First-principles data

- monoclinic ZrO2 (P21/c), substitutional gold impurity at the zirconium site, charge 0, spin 1/2, about C1 symmetry, nucleus: Au with 4 O at 1.94 to 2.01 Å, part of the defect, 3.03 Å from the atom with the most spin: HSE06 (remark: transition-metal guests' couplings missed their lab check; this charge is never the stable one) principal ¹⁹⁷Au hyperfine value (smallest in size) 0.49 MHz, principal ¹⁹⁷Au hyperfine value (middle in size) 0.79 MHz, principal ¹⁹⁷Au hyperfine value (largest in size) 1.98 MHz, core-polarization part of the isotropic ¹⁹⁷Au hyperfine coupling -1.68 MHz